r2SCAN+rVV10 gives the reaction SiHMe3 → SiMe3* + H* (dissociative adsorption) on bare Co(0001) (0.84 nm² cell) (remark: this method missed its lab check on barriers; no saddle was found) an energy barrier measured from the start of the path of 0.00 eV.
DFT-PBEsol predicts that Ti at the coincidence interface of Ir(111) with Ta-terminated WC-type TaN(0001) (one solute atom per 1.02 nm², matched at 16:13 surface cells, rotated by 13.9°, TaN strained by 2.7% and 2.7%) (remark: not checked against measurements; an idealized interface, with no sites tried inside the TaN) has an E_seg,min (from a bulk Ir substitutional site, negative if bound) of 0.11 eV.
r2SCAN on r2SCAN+rVV10 geometries predicts that the adsorbed product of the step CoCp(CO)2 → Co(C5H5)(CO)* + CO* on pristine copper (100) substrate (coverage 0.99 × 10¹⁴ cm⁻²) (remark: the product may have lower forms) has a work function after adsorption of 4.20 eV.
rev-vdW-DF2 gives HfSSe(Se-Hf-S)/SnS2 in AbC BcA stacking, HfSSe on top and its atoms listed from the bottom (site letters run upward, cations lowercase and anions uppercase, layers constrained to equal in-plane lattice constants) (remark: not checked against measurements; sensitive to the choice of valence shells) a relative stacking energy (AbC AbC taken as zero) of 17.27 meV per unit cell and a d_int (distance between the layers' facing atomic planes) of 3.073 Å.
harmonic transition-state theory on r2SCAN+rVV10//rev-vdW-DF2 gives the reaction Ir(hfac)(CO)2* → Ir(hfac)(CO)* + CO* on Ir(211) precovered with 2.2 Si per nm² (1.82 nm² cell, hfac: hexafluoroacetylacetonate) (remark: the same calculation in rev-vdW-DF2 missed its lab check on clean surfaces' barriers; may be too fast, as any rise to the separated fragments isn't counted) a lg(k_fwd/s⁻¹) at 200 °C of 13.0, a lg(k_fwd/s⁻¹) at 300 °C of 13.1, a lg(k_fwd/s⁻¹) at 400 °C of 13.1 and a log10 of the fraction of gas-phase collisions with the surface that lead to reaction at 300 °C of 0.0.
r2SCAN+rVV10 predicts that magnesium-doped ZrO2 in the polar Pca2_1 phase, Mg on 6.25% of cation sites with compensating V_O on 3.12% of O sites (+2% biaxially strained (001) film, disorder represented by a single Zr30Mg2O62 SQS, concerted polarization flip along the tetragonal pathway) (remark: this method missed its lab check; the tetragonal structure is distorted; real films switch at far lower fields) has a homogeneous-switching coercive field from the path's steepest slope, forward of 5.1 MV/cm and a homogeneous-switching coercive field from the path's steepest slope, backward of 5.1 MV/cm.
ωB97X-D3(BJ) gives the gas-phase ligand exchange TaH(CH3O)4 + BH3 → TaH2(CH3O)3 + BH2OCH3 a Ta–O bond distance (reacting bond, first reactant) of 1.91 Å, a Mayer bond order (MBO) of the reactive Ta–O bond in the first reactant of 1.06, a Hirshfeld charge of Ta in the first reactant of 0.78 e, a length of the reacting B–H bond in the second reactant of 1.20 Å, a Mayer bond order of the reacting B-H bond in the second reactant of 0.98 and a boron partial charge in reactant 2 (Hirshfeld scheme) of 0.18 e.
r2SCAN+rVV10//rev-vdW-DF2 gives the reaction HfCp2Cl2* + H* → HfCpCl2* + CpH* on Hf/N-terminated HfN(100) (remark: this method puts whole depositions too far uphill) an energy change of the surface reaction, each species adsorbed on its own of -1.01 eV.
RPBE//rev-vdW-DF2 gives HCOO* → CO2* + H* on Rh(100) (remark: not checked against measurements) an energy change of the surface reaction, each species adsorbed on its own of 0.28 eV.
binary-encounter-Bethe (BEB) theory on G0W0 levels//ωB97X-D3(BJ) gives gaseous W(PF3)4 (name: tetrakis(trifluorophosphine)tungsten) (remark: not checked against measurements) a Maxwell-averaged electron ionisation rate coefficient ⟨σv⟩ at T_e = 2 eV of 7.5e-16 m³/s, a Maxwell-averaged electron ionisation rate coefficient ⟨σv⟩ at T_e = 3 eV of 5e-15 m³/s, a Maxwell-averaged electron ionisation rate coefficient ⟨σv⟩ at T_e = 5 eV of 3e-14 m³/s and a Maxwell-averaged electron ionisation rate coefficient ⟨σv⟩ at T_e = 10 eV of 1.6e-13 m³/s.
hybrid DFT (HSE06) predicts that a Co substitutional on Ti (Co_Ti) in tetragonal SrTiO3 (I4/mcm) (total magnetic moment 1 μB for q = 0 and 2 μB for q = -1, metastable configuration at q = -1) (remark: the spin is unsure; a lower electronic state was found; depends on the cell's size; may include a distortion of the host itself) has an E(1−/0) - E_VBM of 1.13 eV and an E_CBM - E(1−/0) of 2.22 eV.
transition-state theory with Eckart tunneling on PW6B95-D3(BJ)//ωB97X-D3(BJ) gives the gas-phase oxidative addition Mo(CH2CHCHCH2)2 + CH4 → MoH(CH2CHCHCH2)2(CH3) (remark: the same calculation in ωB97M-V missed its lab check on rates; one step's saddle wasn't found in DFT; needs a change of spin, so may be far slower; another path, which needs no crossing of spins, may set the rate; may be far slower at low pressure) a decadic logarithm of the infinite-pressure rate coefficient in cm³ s⁻¹ molecule⁻¹ for the singlet route at 100 °C of -16.9, a decadic logarithm of the infinite-pressure rate coefficient in cm³ s⁻¹ molecule⁻¹ for the singlet route at 200 °C of -16.3, a decadic logarithm of the infinite-pressure rate coefficient in cm³ s⁻¹ molecule⁻¹ for the singlet route at 300 °C of -15.9 and a decadic logarithm of the infinite-pressure rate coefficient in cm³ s⁻¹ molecule⁻¹ for the singlet route at 400 °C of -15.6.
r2SCAN+rVV10 gives Sn-substituted Pca2₁ HfO2, 6.25% of cation sites (0% biaxially strained (001) film, disorder represented by a single Hf30Sn2O64 SQS, concerted polarization flip along the tetragonal pathway) (remark: not checked against measurements) an energy barrier for polarization reversal of 84.2 meV per formula unit, an energy of the polarization-reversed state with respect to the starting state, for a fixed dopant arrangement of 0.6 meV per formula unit and a switched charge density along c divided by two (P_s) of 52.6 μC/cm2.
RPBE//r2SCAN+rVV10 gives the reaction O-H* + AlCl3 → O-AlCl2* + HCl (first ligand exchange) on hydroxylated w-ZnO(10-10) (3.0 terminal OH, 3.0 bridging OH and 3.0 H2O per nm²) (slab model with a 1.34 nm² lateral cell) (remark: not checked against measurements) an energy of the separated products relative to the separated reactants, at the best site found of -0.67 eV.
hybrid DFT (HSE06) gives the Hf-Y pair (Hf_Al–Y_Al) in AlN (charge -1, spin 1, about Cs symmetry, nucleus: Al with 4 N at 1.80 to 1.92 Å, 3.27 Å from the atom with the most spin, mean of 2 alike) (remark: the isotropic part lacks core polarization) a ²⁷Al Fermi contact coupling A_iso of 17.1 MHz and a ²⁷Al anisotropic hyperfine constant b (A∥ = a + 2b) of 0.86 MHz.
r2SCAN with a full core hole gives the mean spectrum of 8 random O atoms in amorphous In-Ga-Zn-O (In:Ga:Zn = 3:1:2) (defect-free, melt-quenched sample 7, broadened by 1 eV, energy scale aligned to the experimental peak of ZnO) (remark: not checked against measurements; a learned potential made the glass) an O K-edge XAS peak cross-section (1st of 2 peaks) of 0.93 Mb and a maximum cross-section σ_max of O K-edge absorption peak 2 of 2 of 0.78 Mb.